Computed values

formula & space group & system & functional & remark & result \\
\hline
Cs2SO4 & Pnma & - & r²SCAN & - & rms displacement at 298 K (Cs, a) 0.148 Å; rms displacement at 298 K (Cs, b) 0.141 Å; rms displacement at 298 K (Cs, c) 0.142 Å; rms displacement at 298 K (S, a) 0.123 Å; rms displacement at 298 K (S, b) 0.118 Å; rms displacement at 298 K (S, c) 0.118 Å \\
tetragonal TbCrO$_4$ & #98 & - & r²SCAN+U and HSE06 & - & elastic constant (C11) 240 GPa; elastic constant (C12) 60.6 GPa; elastic constant (C13) 92.1 GPa; elastic constant (C33) 327 GPa; elastic constant (C44) 50.1 GPa; elastic constant (C66) 15.8 GPa \\
orthorhombic CuScHfS$_4$ & #74 & valence-band holes & r²SCAN + SOC & The undoped crystal's own electrons and holes change the coefficient by 10 μV/K or more up to 10¹⁸ per cm³ at 300 K, up to 10¹⁹ at 600 K and up to 10²⁰ at 900 K, and the second set's often at heavier doping and lower temperature too. Those values, of which some even have their sign reversed, hang on the gap, and on giving electrons and holes the same relaxation time. r2SCAN usually makes a gap too narrow. HSE06 gives these bands a gap of 0.89 eV & highest power factor over relaxation time (300 K) 11 ×10¹⁰ W/(m K² s); highest power factor over relaxation time (600 K) 30 ×10¹⁰ W/(m K² s); highest power factor over relaxation time (900 K) 46 ×10¹⁰ W/(m K² s) \\
monoclinic MgGeO$_3$ & #11 & - & r²SCAN+rVV10 and r²SCAN & - & electron Frohlich coupling 1.65; electron polaron binding 124 meV; electron polaron mass 0.53 m_e; hole Frohlich coupling 5.52; mean longitudinal polar phonon 74 meV \\
Cu2BS3 & Cc & at 300 K & r²SCAN & - & median free path (heat carriers) 130 nm; median speed (heat carriers) 3.1 km/s; median lifetime (heat carriers) 38 ps \\
Na2Ba2UO2S4 & P-1 & - & r²SCAN & - & static dielectric constant 13 \\
orthorhombic KMoO$_2$(AsO$_4$) & #62 & at 300 kelvin & r²SCAN & - & lattice thermal conductivity 1.7 W/(m K); isotopically pure lattice thermal conductivity 1.7 W/(m K); lattice thermal conductivity in 100 nm grains 1.5 W/(m K); lattice thermal diffusivity 0.75 mm²/s; isochoric heat capacity 2.21 MJ/(m³ K); heat capacity weighted anharmonic linewidth percent of frequency 3.7 \\
SrZnHf2N4 & Cmcm & - & r²SCAN & - & energy above hull 0.0 meV/atom; cohesive energy 5.81 eV/atom; density 9.05 g/cm³; formation energy with spin-orbit coupling -1.415 eV/atom \\
LiTaO3 & Cmcm & electrons & HSE06 + SOC & - & highest power factor over relaxation time (with a coefficient of at least 100 microvolt per K, 300 K) 7.4 ×10¹⁰ W/(m K² s) \\
monoclinic KAsOF$_4$ & #14 & - & r²SCAN & without LO-TO splitting & highest zone-center phonon frequency 763 cm⁻¹ \\
orthorhombic ordered Ba$_{1.5}$Sr$_{0.5}$Si & #26 & valence-band holes & HSE06 + SOC & - & Seebeck coefficient at 300 K (doping 1e+18 per cm³) 478 μV/K; Seebeck coefficient at 300 K (doping 1e+19 per cm³) 283 μV/K; Seebeck coefficient at 300 K (doping 1e+20 per cm³) 120 μV/K; Seebeck coefficient at 300 K (doping 1e+21 per cm³) 64 μV/K \\
trigonal ZrTi$_3$Sb$_2$P$_2$ & #156 & - & r²SCAN & - & electron phonon coupling lambda 0.15; three lowest branches share of lambda 12 %; superconducting temperature 0.00 K; superconducting temperature anisotropic 0.00 K; Sommerfeld coefficient with phonon enhancement 7.2 mJ/(K² mol of formula units); states of both spins at Fermi level 0.33 per eV per atom \\
YInSe2 & R-3m & - & r²SCAN+rVV10 & - & rms displacement along one axis at 0 K (Y) 0.041 Å; rms displacement along one axis at 0 K (In) 0.057 Å; rms displacement along one axis at 0 K (Se) 0.045 Å \\
monoclinic Li$_2$NbO$_3$ & #12 & - & r²SCAN & - & mean phonon frequency (Li) 322 cm-1; mean phonon frequency (Nb) 254 cm-1; mean phonon frequency (O) 429 cm-1 \\
O-form P$_2$O$_5$ & - & - & r²SCAN & - & elastic constant (C44) 8.3 GPa; elastic constant (C55) 40.0 GPa; elastic constant (C66) 39.1 GPa \\
monoclinic In(NO$_3$)$_3$ & #9 & - & r²SCAN & - & electronic permittivity 2.32; ionic permittivity 2.68; refractive index 1.52; birefringence 0.042; reflectance below the gap 0.043; electronic polarisability 14.3 Å³ per formula unit \\